Simulation summary

| Formula | Symmetry | Theory | Result |
|---|---|---|---|
| RaTeSe2 | Pm | r2SCAN+rVV10 | nearest-neighbour Te–Se distance 2.62 Å; nearest-neighbour Ra–Se distance 3.48 Å |
| antifluorite K2O | Fm-3m | r2SCAN meta-GGA | nearest-neighbour K–O distance 2.76 Å |
| Sc3ZnIn | Cmcm | r2SCAN meta-GGA | nearest-neighbour Sc–Zn distance 2.93 Å; nearest-neighbour Sc–In distance 2.97 Å |
| cesium silver fluoride Cs3AgF7 | P4/mbm | r2SCAN meta-GGA | nearest-neighbour Ag–F distance 1.90 Å; nearest-neighbour Cs–F distance 2.92 Å |
| Ni7Pd | P-6m2 | r2SCAN meta-GGA | first-neighbor distance r(Ni–Ni) 2.43 Å; nearest-neighbour Ni–Pd distance 2.49 Å |
| intermetallic Ni2IrGa | F-43m | r2SCAN meta-GGA | nearest-neighbour Ni–Ga distance 2.52 Å; nearest-neighbour Ni–Ir distance 2.52 Å; first-neighbor distance r(Ni–Ni) 2.52 Å |
| intermetallic CaYCuZn | P4mm | r2SCAN meta-GGA | nearest-neighbour Y–Cu distance 2.93 Å; nearest-neighbour Y–Zn distance 3.03 Å; nearest-neighbour Ca–Cu distance 3.19 Å |
| intermetallic CoRh3 | Imm2 | r2SCAN meta-GGA | first-neighbor distance r(Rh–Rh) 2.61 Å; nearest-neighbour Co–Rh distance 2.62 Å |
| barium strontium iron oxide BaSr4Fe5O15 | Cmmm | r2SCAN+U | nearest-neighbour Fe–O distance 1.92 Å; nearest-neighbour Sr–O distance 2.68 Å; nearest-neighbour Ba–O distance 2.74 Å |
| intermetallic Ca6Pt2Au | Immm | r2SCAN meta-GGA | nearest-neighbour Ca–Pt distance 3.00 Å; nearest-neighbour Ca–Au distance 3.07 Å |
| sodium titanium vanadium sulfide NaTiVS4 | Cm | r2SCAN meta-GGA | nearest-neighbour Ti–S distance 2.38 Å; nearest-neighbour V–S distance 2.42 Å; nearest-neighbour Na–S distance 2.84 Å |
| CuMg14MnO16 | P4/mmm | r2SCAN+U | nearest-neighbour Mg–O distance 2.06 Å; nearest-neighbour Cu–O distance 2.09 Å; nearest-neighbour Mn–O distance 2.09 Å |